DFT results

We ran r²SCAN+rVV10 on a polar o-phase (Pca21) HfO2 (011) film with 4 layers of metal ions and vacuum on both sides (polar axis c, 1×2 cell, with 1 × (O²⁻ added on the positive face and O²⁻ taken off on the negative face) per 74 Å² cell, faces named by its polarization as cut) (remark: not checked against measurements; the film left that phase as it relaxed, and what it became depends on the search) and found that its excess energy per surface area (mean of both faces, relative to the crystal) is 1.841 J/m², its energy relative to the bulk monoclinic (P21/c) phase is 1111.9 meV per cation, its energy change from the bare film (per pair of charges put on the faces, negative if favorable) is -2.632 eV and its vacuum level at the polarization's positive face minus that at its negative face is 0.80 eV.

We ran PBEsol on r²SCAN+rVV10 geometries on a Pbcn ZrO2 (011) slab in vacuum (8 cation layers) (indexed on a 5.0 × 5.6 × 5.2 Å cell, bare) (remark: not checked against measurements; the Pbcn crystal isn't quite a minimum; the film left that phase as it relaxed, and what it became depends on the search) and found that its excess energy per surface area (mean of both faces, relative to the crystal) is 1.406 J/m², its energy relative to the bulk monoclinic (P21/c) phase is 581.1 meV per cation and its magnitude of the difference between its faces' vacuum levels is 0.01 eV.

We ran r²SCAN on r²SCAN+rVV10 geometries on a free-standing Hf0.5Zr0.5O2 slab (parent phase: tetragonal P42/nmc, orientation: (112), cation layers: 8) (indexed on a 3.6 × 3.6 × 5.2 Å cell, Hf and Zr in alternate planes, 1×2 cell, bare) (remark: not checked against measurements; the film left that phase as it relaxed, and what it became depends on the search) and found that its excess energy per surface area (mean of both faces, relative to the crystal) is 1.523 J/m², its energy relative to the bulk monoclinic (P21/c) phase is 549.9 meV per cation and its magnitude of the difference between its faces' vacuum levels is 0.00 eV.